{"formula": "TmBi2O4I", "sg": "P4/mmm", "xc": "r²SCAN", "B/G ratio": 1.74, "longitudinal elastic wave velocity (vl) [km s⁻¹]": 3.87, "shear wave velocity [km s⁻¹]": 2.21, "Debye sound velocity vD [km s⁻¹]": 2.46, "TD [K]": 278, "theoretical minimum κL [W/mK]": 0.67}
{"formula": "Sr6Co4O13", "sg": "C2/m", "xc": "r2SCAN+U", "B/G ratio": 2.09, "longitudinal elastic wave velocity (vl) [km s⁻¹]": 6.03, "shear wave velocity [km s⁻¹]": 3.26, "Debye sound velocity vD [km s⁻¹]": 3.64, "TD [K]": 460, "theoretical minimum κL [W/mK]": 1.3}
{"formula": "SrRuVO6", "sg": "P3", "xc": "r²SCAN", "B/G ratio": 2.34, "longitudinal elastic wave velocity (vl) [km s⁻¹]": 5.88, "shear wave velocity [km s⁻¹]": 3.07, "Debye sound velocity vD [km s⁻¹]": 3.43, "TD [K]": 431, "theoretical minimum κL [W/mK]": 1.2}
{"formula": "ZrTa2C", "sg": "Cmmm", "xc": "r²SCAN", "remark": "metallic, and in good metals electrons carry most of the heat", "B/G ratio": 3.62, "longitudinal elastic wave velocity (vl) [km s⁻¹]": 4.65, "shear wave velocity [km s⁻¹]": 2.09, "Debye sound velocity vD [km s⁻¹]": 2.36, "TD [K]": 277, "theoretical minimum κL [W/mK]": 0.77}
{"formula": "Ti3Nb2Rh", "sg": "Cmmm", "xc": "r²SCAN", "remark": "metallic, and in good metals electrons carry most of the heat", "B/G ratio": 3.46, "longitudinal elastic wave velocity (vl) [km s⁻¹]": 5.47, "shear wave velocity [km s⁻¹]": 2.50, "Debye sound velocity vD [km s⁻¹]": 2.81, "TD [K]": 330, "theoretical minimum κL [W/mK]": 0.90}
{"formula": "Sc2IrPd3Si4", "sg": "P-4m2", "xc": "r²SCAN", "remark": "metallic, and in good metals electrons carry most of the heat", "B/G ratio": 3.13, "longitudinal elastic wave velocity (vl) [km s⁻¹]": 5.61, "shear wave velocity [km s⁻¹]": 2.65, "Debye sound velocity vD [km s⁻¹]": 2.99, "TD [K]": 353, "theoretical minimum κL [W/mK]": 0.96}
{"formula": "Mg4GaSn3", "sg": "P4/mmm", "xc": "r²SCAN", "remark": "metallic, and in good metals electrons carry most of the heat", "B/G ratio": 3.89, "longitudinal elastic wave velocity (vl) [km s⁻¹]": 3.76, "shear wave velocity [km s⁻¹]": 1.65, "Debye sound velocity vD [km s⁻¹]": 1.86, "TD [K]": 197, "theoretical minimum κL [W/mK]": 0.50}
{"formula": "SrRuSn4", "sg": "I4/mcm", "xc": "r²SCAN", "remark": "metallic, and in good metals electrons carry most of the heat", "B/G ratio": 1.59, "longitudinal elastic wave velocity (vl) [km s⁻¹]": 3.74, "shear wave velocity [km s⁻¹]": 2.19, "Debye sound velocity vD [km s⁻¹]": 2.43, "TD [K]": 241, "theoretical minimum κL [W/mK]": 0.50}
{"formula": "Tl4UO5", "sg": "I4/m", "xc": "r²SCAN", "B/G ratio": 2.07, "longitudinal elastic wave velocity (vl) [km s⁻¹]": 2.66, "shear wave velocity [km s⁻¹]": 1.44, "Debye sound velocity vD [km s⁻¹]": 1.61, "TD [K]": 177, "theoretical minimum κL [W/mK]": 0.42}
{"formula": "Sr5IrSnN2", "sg": "P4/mmm", "xc": "r2SCAN+rVV10", "remark": "metallic, and in good metals electrons carry most of the heat", "B/G ratio": 1.72, "longitudinal elastic wave velocity (vl) [km s⁻¹]": 4.23, "shear wave velocity [km s⁻¹]": 2.42, "Debye sound velocity vD [km s⁻¹]": 2.69, "TD [K]": 265, "theoretical minimum κL [W/mK]": 0.55}
{"formula": "CoP2O7", "sg": "P-1", "xc": "r2SCAN+U", "B/G ratio": 1.56, "longitudinal elastic wave velocity (vl) [km s⁻¹]": 6.61, "shear wave velocity [km s⁻¹]": 3.89, "Debye sound velocity vD [km s⁻¹]": 4.31, "TD [K]": 571, "theoretical minimum κL [W/mK]": 1.6}
{"formula": "Sr3Fe2MoO9", "sg": "P-3m1", "xc": "r2SCAN+U", "B/G ratio": 1.85, "longitudinal elastic wave velocity (vl) [km s⁻¹]": 7.06, "shear wave velocity [km s⁻¹]": 3.96, "Debye sound velocity vD [km s⁻¹]": 4.41, "TD [K]": 568, "theoretical minimum κL [W/mK]": 1.6}